Simulation summary

HfGe2Si3N8 [Pm], -0.8% biaxial strain in the (100) plane by PBEsol → unit-cell edge length a 7.840 Å, lattice constant b 3.021 Å, length of lattice vector c 7.772 Å, density 5.207 g/cc, average nearest-neighbor distance 1.775 Å, min. Hf–1NN distance 1.951 Å